Simulation summary

crystal, space group, theory, energy of formation [eV/atom]
ordered Ba0.5Sr0.5CaSi0.75Ge0.25, I4mm, GAM, 0.01